Ge(100)-(2×1), with one H on each dimer atom, surface Ge atom (bonded to 3 Ge, and to Sn of the adsorbate; level with the adsorbate-free surface's top heavy atom) beside the adsorbed product of the step Ge-H* + Sn(NMe2)4 → Ge-Sn(NMe2)3* + HNMe2, coverage 0.78 per nm²
functional: r2SCAN on r2SCAN+rVV10 geometries
remark: the product may have lower forms
Bader charge of Ge (ground state): -0.11 e
Bader charge of Ge (with the core hole, counting its charge): -0.44 e